Relaxed structures from a DFT study of Mg on Si's site at the Si core of the Frank partial of vacancy type in SiC (P63mc)

They can include metastable forms and reference structures, such as a clean host or a free molecule. Learned potentials proposed many of the starting structures, and made any amorphous part.

The defect in the dipole's cell (C360MgSi359, charge +2), relaxed in r2SCAN:
720
Lattice="15.9459 -19.0004 0.0069 16.0182 19.0004 0.1043 0 0 12.3107" pbc="T T T"
Si 19.47 -8.433 0.047
C 14.192 -6.49 0.049
C 21.252 -8.988 0.053
Si 24.789 -8.045 0.065
C 19.479 -6.544 0.069
Si 15.977 -5.931 0.066
Si 21.228 -5.86 0.065
C 16.025 -4.059 0.1
C 21.254 -3.996 0.087
C 10.706 -3.709 0.065
Si 17.786 -3.44 0.104
Si 12.544 -3.337 0.1
C 17.859 -1.563 0.141
Si 21.307 -0.951 0.095
C 8.989 2.867 0.119
C 19.479 3.426 0.139
Si 21.228 4.01 0.101
Si 16.024 4.061 0.146
C 10.689 5.608 0.115
Si 7.118 5.747 0.066
C 16.009 5.934 0.12
C 21.272 5.854 0.101
Si 12.455 6.377 0.117
Si 17.766 6.577 0.11
C 7.127 7.658 0.064
C 12.466 8.259 0.096
C 17.768 8.467 0.089
Si 10.657 8.68 0.086
Si 15.99 9.082 0.089
C 10.658 10.572 0.065
C 12.686 -1.511 0.182
Si 10.976 -0.869 0.232
Si 16.118 -0.936 0.154
C 16.12 0.932 0.183
C 21.207 0.896 0.213
Si 14.38 1.552 0.202
Si 19.462 1.561 0.167
C 14.291 3.412 0.159
Si 10.732 3.747 0.152
C 11.042 0.92 0.291
Si 9.221 1.025 0.397
Si 6.359 0.231 1.223
C 4.496 -0.356 1.346
C 7.997 -3.318 1.406
C 2.631 -2.9 1.447
Si 4.462 -2.304 1.419
Si 0.806 0.33 1.429
C 25.308 0.519 1.396
C 16.792 -16.749 1.472
C 18.622 -14.197 1.521
C 13.241 -14.031 1.504
Si 15.042 -13.48 1.516
Si 20.41 -13.515 1.548
C 15.043 -11.567 1.544
C 9.724 -11.115 1.52
Si 13.285 -10.825 1.537
C 7.943 -8.392 1.502
Si 11.512 -8.15 1.539
C 6.164 -5.675 1.477
Si 7.969 -5.224 1.462
C 30.906 -0.3 1.545
Si 27.242 0.563 1.501
C 6.352 2.288 1.48
Si 2.675 2.882 1.471
C 20.402 -11.584 1.574
Si 18.608 -10.994 1.562
C 18.597 -9.093 1.58
C 13.263 -8.935 1.556
C 23.921 -8.743 1.601
Si 16.828 -8.456 1.576
Si 22.117 -8.298 1.595
C 16.842 -6.566 1.601
C 22.119 -6.414 1.608
C 11.516 -6.268 1.556
Si 18.605 -5.937 1.611
Si 13.335 -5.833 1.59
Si 23.855 -5.691 1.6
C 18.645 -4.062 1.637
C 13.393 -3.984 1.635
C 23.862 -3.793 1.597
Si 15.175 -3.419 1.645
Si 20.395 -3.407 1.637
Si 25.609 -3.263 1.593
Si 9.815 -3.011 1.607
C 29.115 -2.922 1.572
Mg 24.006 -1.066 1.57
C 27.402 2.537 1.571
Si 29.221 3.044 1.581
Si 8.039 3.309 1.631
Si 23.88 3.751 1.57
C 8.03 5.222 1.617
C 23.924 5.601 1.6
Si 25.746 5.989 1.599
Si 9.776 6.098 1.645
Si 20.411 6.513 1.64
C 9.795 7.986 1.628
Si 7.979 8.373 1.605
C 15.122 8.427 1.633
C 20.418 8.39 1.621
Si 23.993 8.721 1.611
Si 13.328 8.942 1.63
Si 18.654 9.081 1.624
C 13.318 10.847 1.609
C 18.642 10.977 1.606
Si 11.511 11.288 1.603
Si 22.202 11.416 1.602
Si 16.86 11.636 1.605
C 11.491 13.224 1.591
C 16.843 13.558 1.585
Si 13.229 14.096 1.584
Si 18.643 14.176 1.578
Si 14.99 16.762 1.56
C 15.269 -1.553 1.691
C 20.482 -1.541 1.674
Si 13.541 -0.916 1.719
Si 18.718 -0.947 1.683
C 18.695 0.93 1.733
Si 16.942 1.566 1.723
Si 21.798 1.595 1.744
C 11.678 3.323 1.703
C 16.893 3.441 1.689
C 22.069 3.353 1.664
Si 13.406 3.993 1.693
Si 18.63 4.067 1.679
C 13.371 5.845 1.66
C 18.64 5.935 1.653
Si 15.122 6.54 1.655
C 9.947 -1.179 1.799
C 13.565 0.927 1.752
Si 11.824 1.508 1.805
C 8.763 -0.068 2.045
C 7.282 -0.559 2.611
Si 7.181 -2.51 2.9
Si 3.575 0.308 2.919
C 14.058 -16.684 3.013
Si 15.892 -16.09 3.019
C 15.92 -14.168 3.049
Si 12.387 -13.304 3.048
Si 8.845 -7.851 3.041
C 8.83 -5.953 3.019
Si 5.314 -4.946 3.008
C 5.346 -3.003 2.969
C 1.726 -0.322 2.958
Si 24.882 1.227 2.993
C 3.592 2.24 3.001
Si 5.41 2.91 3.027
Si 17.72 -13.551 3.064
C 17.719 -11.633 3.093
C 12.375 -11.395 3.071
Si 15.944 -10.966 3.088
Si 21.264 -10.882 3.12
Si 10.633 -10.574 3.061
C 15.935 -9.072 3.108
C 21.253 -8.988 3.127
C 10.597 -8.685 3.07
Si 14.176 -8.367 3.1
Si 19.47 -8.433 3.125
Si 24.789 -8.045 3.139
C 14.193 -6.49 3.126
C 19.479 -6.544 3.147
C 24.787 -6.159 3.134
Si 15.977 -5.931 3.143
Si 10.658 -5.573 3.094
C 10.705 -3.709 3.143
C 26.495 -3.278 3.146
Si 28.197 -2.301 3.109
C 28.091 -0.256 3.063
Si 29.997 0.369 3.086
C 24.655 3.016 3.121
Si 26.59 3.321 3.124
C 5.386 4.875 3.08
C 26.587 5.226 3.143
Si 7.118 5.748 3.144
Si 23.078 6.322 3.145
C 7.127 7.658 3.142
C 23.078 8.194 3.147
C 10.658 10.572 3.144
C 21.304 10.845 3.144
C 15.974 10.985 3.147
Si 14.177 11.555 3.144
Si 19.539 11.588 3.142
C 14.148 13.5 3.125
C 19.529 13.507 3.121
Si 15.936 14.191 3.121
C 15.909 16.121 3.101
Si 17.737 16.754 3.088
Si 21.229 -5.862 3.156
Si 26.515 -5.321 3.151
C 16.026 -4.059 3.177
C 21.257 -3.999 3.171
Si 17.787 -3.439 3.182
Si 12.543 -3.337 3.178
Si 22.982 -3.288 3.195
C 17.862 -1.563 3.219
Si 21.336 -0.951 3.246
Si 16.12 -0.938 3.23
C 8.989 2.867 3.196
C 14.293 3.412 3.236
C 19.493 3.427 3.225
Si 10.732 3.747 3.229
Si 21.242 4.003 3.242
Si 16.026 4.061 3.225
C 10.689 5.608 3.192
C 21.279 5.848 3.18
C 16.01 5.933 3.197
Si 12.455 6.377 3.195
Si 17.767 6.577 3.19
C 12.466 8.259 3.173
C 17.768 8.466 3.167
Si 10.657 8.68 3.165
Si 21.322 8.957 3.156
Si 15.99 9.082 3.167
C 12.685 -1.511 3.259
C 23.054 -1.462 3.312
Si 10.975 -0.869 3.309
C 16.124 0.931 3.262
C 21.367 0.908 3.338
Si 14.383 1.552 3.28
Si 19.519 1.569 3.28
C 11.041 0.919 3.368
Si 9.22 1.025 3.474
Si 6.359 0.231 4.301
C 4.496 -0.356 4.424
Si 7.969 -5.224 4.54
C 7.996 -3.318 4.484
C 2.631 -2.9 4.524
Si 4.461 -2.304 4.497
Si 0.807 0.329 4.509
C 25.359 0.404 4.546
Si 2.675 2.882 4.549
C 16.793 -16.749 4.552
C 18.622 -14.197 4.599
C 13.237 -14.039 4.582
Si 15.04 -13.484 4.593
Si 20.41 -13.515 4.626
C 15.041 -11.569 4.62
C 9.729 -11.107 4.598
Si 18.609 -10.994 4.639
Si 13.285 -10.825 4.615
C 13.263 -8.935 4.631
C 7.943 -8.391 4.579
Si 11.511 -8.15 4.615
C 11.516 -6.269 4.633
C 6.164 -5.675 4.554
C 30.909 -0.301 4.627
Si 27.273 0.514 4.621
C 6.352 2.287 4.557
Si 14.988 16.761 4.64
C 20.403 -11.584 4.651
C 18.598 -9.094 4.658
C 23.924 -8.743 4.678
Si 16.828 -8.456 4.654
Si 22.114 -8.306 4.675
C 16.841 -6.567 4.679
C 22.116 -6.437 4.688
Si 18.605 -5.937 4.689
Si 13.335 -5.833 4.667
Si 23.861 -5.722 4.694
C 18.641 -4.063 4.715
C 13.393 -3.984 4.712
C 23.857 -3.91 4.694
Si 15.175 -3.419 4.722
Si 20.386 -3.401 4.718
Si 9.814 -3.011 4.685
Si 25.484 -2.978 4.705
C 29.118 -2.925 4.65
Si 24.196 -1.119 4.681
C 27.386 2.513 4.658
Si 29.212 3.032 4.664
Si 8.039 3.309 4.709
Si 23.876 3.793 4.69
C 8.03 5.221 4.695
C 23.935 5.633 4.673
C 13.371 5.844 4.737
C 18.641 5.934 4.731
Si 25.753 6.001 4.692
Si 9.776 6.097 4.723
Si 15.123 6.54 4.732
Si 20.413 6.512 4.723
C 9.796 7.984 4.705
Si 7.98 8.373 4.683
C 15.123 8.426 4.71
C 20.419 8.39 4.698
Si 23.994 8.722 4.688
Si 13.329 8.942 4.708
Si 18.655 9.081 4.702
C 13.319 10.847 4.686
C 18.642 10.977 4.684
Si 11.511 11.291 4.684
Si 22.202 11.416 4.68
Si 16.86 11.636 4.682
C 11.499 13.225 4.673
C 16.842 13.558 4.663
Si 13.229 14.095 4.662
Si 18.642 14.176 4.655
C 15.269 -1.554 4.767
C 20.449 -1.536 4.771
Si 13.541 -0.916 4.795
Si 18.705 -0.946 4.77
C 13.566 0.927 4.827
C 18.715 0.925 4.808
Si 16.956 1.567 4.794
C 11.679 3.323 4.78
C 16.896 3.441 4.765
C 22.095 3.354 4.769
Si 13.407 3.992 4.77
Si 18.634 4.063 4.768
C 9.946 -1.179 4.876
Si 11.824 1.508 4.881
Si 22.203 1.515 4.962
C 8.762 -0.068 5.123
C 7.282 -0.559 5.689
C 5.346 -3.003 6.046
Si 7.181 -2.51 5.978
C 1.727 -0.322 6.037
Si 3.575 0.308 5.997
Si 24.509 1.268 5.974
C 14.053 -16.691 6.093
Si 15.888 -16.093 6.097
C 15.918 -14.17 6.127
Si 17.719 -13.553 6.141
Si 12.388 -13.295 6.128
Si 10.638 -10.57 6.141
C 10.598 -8.681 6.148
Si 8.845 -7.85 6.119
C 8.83 -5.952 6.096
Si 5.314 -4.946 6.086
C 3.592 2.24 6.079
Si 5.409 2.91 6.105
C 17.718 -11.635 6.171
C 12.383 -11.386 6.15
Si 15.943 -10.968 6.165
Si 21.264 -10.885 6.199
C 15.934 -9.074 6.185
C 21.251 -8.995 6.207
Si 14.176 -8.368 6.178
Si 19.471 -8.434 6.203
Si 24.799 -8.048 6.222
C 14.192 -6.49 6.203
C 19.479 -6.544 6.224
C 24.805 -6.178 6.221
Si 15.976 -5.931 6.221
Si 21.231 -5.865 6.23
Si 10.658 -5.573 6.171
Si 26.521 -5.27 6.225
C 21.251 -3.995 6.247
C 10.705 -3.709 6.22
Si 22.99 -3.319 6.228
C 26.506 -3.338 6.214
Si 28.176 -2.335 6.193
C 23.151 -1.418 6.235
C 28.103 -0.276 6.157
Si 29.993 0.359 6.172
C 24.71 3.087 6.194
Si 26.559 3.328 6.208
C 5.386 4.874 6.157
C 26.606 5.244 6.22
Si 7.119 5.747 6.221
Si 23.075 6.33 6.224
C 7.127 7.656 6.219
C 23.077 8.2 6.225
C 17.768 8.466 6.244
Si 10.661 8.678 6.242
Si 21.322 8.959 6.234
Si 15.991 9.081 6.245
C 10.665 10.563 6.222
C 21.304 10.846 6.221
C 15.975 10.985 6.225
Si 14.177 11.554 6.222
Si 19.539 11.589 6.219
C 14.148 13.498 6.203
C 19.528 13.508 6.198
Si 15.934 14.191 6.199
C 15.909 16.12 6.18
Si 17.736 16.754 6.166
C 16.024 -4.06 6.255
Si 17.783 -3.439 6.26
Si 12.543 -3.337 6.255
C 17.851 -1.564 6.3
C 12.683 -1.511 6.334
Si 16.115 -0.937 6.309
Si 21.347 -0.921 6.305
C 16.129 0.931 6.333
C 8.989 2.867 6.273
C 14.293 3.412 6.312
C 19.492 3.422 6.304
Si 10.732 3.747 6.306
Si 21.245 3.993 6.305
Si 16.027 4.06 6.303
C 10.689 5.607 6.269
C 21.277 5.849 6.26
C 16.01 5.933 6.274
Si 12.456 6.375 6.272
Si 17.767 6.576 6.268
C 12.469 8.255 6.251
Si 10.974 -0.869 6.386
C 11.04 0.919 6.444
C 21.28 0.914 6.433
Si 14.386 1.552 6.353
Si 19.542 1.554 6.366
Si 9.22 1.025 6.551
Si 6.358 0.231 7.379
C 4.496 -0.356 7.502
C 25.272 0.449 7.543
C 16.79 -16.751 7.629
C 6.163 -5.674 7.632
Si 7.969 -5.224 7.618
C 7.997 -3.318 7.561
C 2.631 -2.9 7.603
Si 4.461 -2.304 7.575
Si 0.804 0.327 7.588
C 6.352 2.287 7.635
Si 2.673 2.881 7.627
C 18.621 -14.198 7.676
C 13.237 -14.039 7.66
Si 15.037 -13.486 7.671
Si 20.409 -13.516 7.704
C 15.042 -11.57 7.698
C 20.402 -11.586 7.729
C 9.731 -11.102 7.676
Si 18.608 -10.995 7.717
Si 13.287 -10.822 7.693
C 18.597 -9.095 7.735
C 13.263 -8.932 7.71
Si 16.827 -8.457 7.731
C 7.944 -8.389 7.657
Si 11.512 -8.148 7.694
C 11.515 -6.268 7.711
Si 13.334 -5.834 7.745
C 29.119 -2.934 7.732
Si 24.225 -1.111 7.715
C 30.909 -0.305 7.707
Si 27.204 0.529 7.663
C 27.375 2.517 7.731
Si 29.2 3.029 7.74
Si 23.88 3.801 7.748
C 11.501 13.213 7.748
C 16.842 13.558 7.741
Si 13.223 14.089 7.742
Si 18.642 14.176 7.733
Si 14.984 16.757 7.718
C 23.924 -8.749 7.757
Si 22.116 -8.308 7.75
C 16.84 -6.568 7.756
C 22.117 -6.437 7.763
Si 18.604 -5.938 7.766
Si 23.865 -5.719 7.757
C 18.639 -4.064 7.792
C 13.391 -3.985 7.789
C 23.851 -3.899 7.756
Si 15.172 -3.419 7.799
Si 20.386 -3.406 7.792
Si 9.815 -3.011 7.763
Si 25.501 -2.979 7.753
C 15.26 -1.554 7.842
C 20.472 -1.544 7.828
Si 18.713 -0.941 7.837
Si 8.039 3.309 7.787
C 16.892 3.441 7.843
C 22.095 3.355 7.84
Si 13.405 3.992 7.846
Si 18.634 4.06 7.838
C 8.031 5.221 7.773
C 23.935 5.643 7.75
C 13.371 5.843 7.814
C 18.64 5.933 7.808
Si 25.757 6.005 7.763
Si 9.777 6.097 7.8
Si 15.122 6.539 7.809
Si 20.412 6.513 7.796
C 9.798 7.983 7.783
Si 7.981 8.371 7.761
C 15.124 8.425 7.787
C 20.418 8.392 7.776
Si 23.995 8.724 7.766
Si 13.33 8.941 7.785
Si 18.655 9.081 7.779
C 13.321 10.844 7.764
C 18.642 10.978 7.762
Si 11.514 11.295 7.759
Si 22.202 11.417 7.758
Si 16.859 11.636 7.76
Si 13.536 -0.915 7.871
C 13.564 0.928 7.901
C 18.691 0.927 7.885
Si 16.951 1.565 7.874
C 11.677 3.323 7.857
C 9.947 -1.179 7.954
Si 11.823 1.508 7.957
Si 22.168 1.509 8.019
C 8.763 -0.068 8.2
C 7.282 -0.559 8.767
Si 24.483 1.27 9.016
C 5.346 -3.003 9.124
Si 7.181 -2.51 9.056
C 1.726 -0.323 9.115
Si 3.575 0.308 9.075
C 14.048 -16.691 9.168
Si 15.884 -16.094 9.173
C 15.917 -14.171 9.205
Si 17.718 -13.553 9.219
Si 12.386 -13.297 9.203
C 17.718 -11.635 9.249
C 12.383 -11.386 9.227
Si 15.943 -10.968 9.243
Si 10.638 -10.569 9.217
C 10.598 -8.681 9.227
Si 8.845 -7.85 9.197
C 8.83 -5.952 9.175
Si 10.658 -5.573 9.25
Si 5.314 -4.946 9.164
C 23.143 -1.422 9.235
C 28.07 -0.272 9.215
Si 29.976 0.359 9.24
C 3.592 2.24 9.157
Si 5.409 2.91 9.183
C 5.386 4.874 9.236
Si 17.736 16.753 9.244
Si 21.264 -10.885 9.276
C 15.934 -9.074 9.263
C 21.251 -8.995 9.284
Si 14.176 -8.367 9.256
Si 19.47 -8.434 9.28
Si 24.799 -8.047 9.295
C 14.191 -6.49 9.281
C 19.478 -6.545 9.301
C 24.804 -6.177 9.293
Si 15.975 -5.932 9.298
Si 21.23 -5.867 9.303
Si 26.519 -5.268 9.285
C 16.021 -4.061 9.332
C 21.249 -3.999 9.322
C 10.705 -3.709 9.298
Si 17.78 -3.441 9.334
Si 12.543 -3.337 9.333
Si 22.987 -3.318 9.283
C 26.502 -3.339 9.286
Si 28.167 -2.33 9.262
C 24.701 3.087 9.263
Si 26.55 3.324 9.277
C 26.604 5.243 9.296
C 10.689 5.607 9.348
Si 7.119 5.747 9.299
C 21.275 5.85 9.336
Si 23.074 6.331 9.298
Si 12.457 6.375 9.349
Si 17.765 6.577 9.342
C 7.127 7.656 9.298
C 23.077 8.202 9.304
C 12.469 8.255 9.328
C 17.768 8.467 9.322
Si 10.661 8.678 9.319
Si 21.322 8.96 9.311
Si 15.991 9.082 9.322
C 10.665 10.564 9.299
C 21.304 10.847 9.299
C 15.974 10.985 9.303
Si 14.177 11.554 9.299
Si 19.539 11.589 9.297
C 14.148 13.498 9.284
C 19.528 13.508 9.276
Si 15.934 14.191 9.277
C 15.908 16.12 9.258
C 17.843 -1.567 9.361
C 12.685 -1.511 9.414
Si 16.109 -0.937 9.379
Si 21.34 -0.925 9.368
C 16.112 0.93 9.408
Si 14.377 1.553 9.43
Si 19.527 1.552 9.43
C 8.989 2.867 9.351
C 14.289 3.413 9.39
C 19.489 3.422 9.379
Si 10.732 3.747 9.385
Si 21.244 3.993 9.366
Si 16.023 4.061 9.376
C 16.008 5.934 9.351
Si 10.975 -0.869 9.464
C 11.042 0.92 9.523
C 21.264 0.909 9.51
Si 9.221 1.025 9.629
Si 6.359 0.231 10.456
C 7.997 -3.318 10.639
C 4.497 -0.356 10.58
C 25.262 0.44 10.599
C 16.791 -16.75 10.705
C 13.235 -14.04 10.737
Si 15.036 -13.486 10.748
C 7.943 -8.391 10.736
C 6.164 -5.675 10.71
Si 7.969 -5.224 10.696
C 2.631 -2.9 10.68
Si 4.462 -2.304 10.652
Si 24.179 -1.105 10.749
Si 0.803 0.329 10.663
Si 27.192 0.528 10.723
C 6.352 2.287 10.713
Si 2.674 2.881 10.704
C 18.621 -14.197 10.754
Si 20.41 -13.516 10.781
C 15.041 -11.57 10.777
C 20.402 -11.584 10.808
C 9.73 -11.104 10.752
Si 18.608 -10.994 10.795
Si 13.286 -10.822 10.77
C 18.597 -9.094 10.813
C 13.263 -8.933 10.788
C 23.923 -8.744 10.834
Si 16.827 -8.457 10.809
Si 22.114 -8.306 10.826
Si 11.512 -8.149 10.773
C 16.839 -6.568 10.834
C 22.116 -6.436 10.839
C 11.516 -6.268 10.79
Si 18.602 -5.939 10.842
Si 13.335 -5.833 10.823
Si 23.859 -5.718 10.821
C 23.853 -3.905 10.818
Si 9.815 -3.011 10.841
Si 25.477 -2.966 10.797
C 29.115 -2.924 10.809
C 30.901 -0.302 10.78
C 27.37 2.514 10.806
Si 29.197 3.028 10.814
Si 23.88 3.798 10.814
C 23.934 5.64 10.827
Si 25.756 6.003 10.836
Si 7.98 8.373 10.838
Si 23.995 8.722 10.844
C 13.319 10.847 10.842
C 18.642 10.978 10.84
Si 11.511 11.291 10.834
Si 22.202 11.416 10.836
Si 16.86 11.636 10.838
C 11.499 13.225 10.822
C 16.842 13.558 10.819
Si 13.227 14.097 10.819
Si 18.642 14.176 10.811
Si 14.985 16.76 10.793
C 18.635 -4.067 10.869
C 13.392 -3.984 10.868
Si 15.174 -3.419 10.877
Si 20.378 -3.407 10.863
C 15.268 -1.553 10.923
C 20.426 -1.548 10.878
Si 18.687 -0.946 10.899
C 18.662 0.924 10.945
Si 16.929 1.567 10.944
Si 8.039 3.309 10.864
C 11.677 3.323 10.936
C 16.886 3.442 10.919
C 22.092 3.356 10.909
Si 13.405 3.992 10.925
Si 18.626 4.065 10.904
C 8.031 5.221 10.851
C 13.371 5.844 10.894
C 18.637 5.936 10.884
Si 9.776 6.097 10.878
Si 15.122 6.54 10.887
Si 20.41 6.516 10.867
C 9.796 7.984 10.86
C 15.123 8.427 10.866
C 20.417 8.393 10.853
Si 13.329 8.942 10.863
Si 18.654 9.082 10.856
C 9.947 -1.178 11.033
Si 13.54 -0.915 10.951
C 13.565 0.928 10.983
Si 11.824 1.508 11.037
Si 22.168 1.512 11.064
C 8.763 -0.068 11.278
C 7.283 -0.559 11.845
Si 7.181 -2.51 12.133
Si 24.503 1.249 12.079
C 14.054 -16.686 12.243
Si 15.889 -16.091 12.249
Si 5.314 -4.946 12.241
C 5.347 -3.003 12.202
C 23.031 -1.446 12.158
C 1.726 -0.322 12.191
Si 3.575 0.308 12.151
C 3.592 2.24 12.234
C 15.918 -14.169 12.283
Si 17.719 -13.552 12.296
Si 12.386 -13.297 12.279
C 17.718 -11.634 12.327
C 12.381 -11.388 12.304
Si 15.944 -10.967 12.32
Si 10.635 -10.573 12.295
C 15.934 -9.073 12.341
C 10.597 -8.684 12.306
Si 14.176 -8.368 12.334
Si 8.845 -7.851 12.274
C 8.83 -5.952 12.253
Si 10.658 -5.572 12.328
Si 22.975 -3.276 12.313
C 26.491 -3.277 12.348
Si 28.19 -2.3 12.34
C 28.069 -0.26 12.29
Si 29.986 0.369 12.316
Si 5.41 2.91 12.26
C 24.699 3.072 12.333
Si 26.555 3.323 12.349
C 5.386 4.874 12.313
C 15.908 16.121 12.334
Si 17.737 16.754 12.321
Si 21.264 -10.882 12.355
C 24.787 -6.16 12.377
Si 26.513 -5.321 12.356
C 26.601 5.239 12.372
Si 23.076 6.321 12.376
C 23.078 8.193 12.384
Si 21.322 8.957 12.389
C 21.304 10.845 12.377
C 15.974 10.985 12.381
Si 14.177 11.555 12.376
Si 19.539 11.588 12.375
C 14.147 13.5 12.36
C 19.529 13.507 12.354
Si 15.936 14.191 12.355
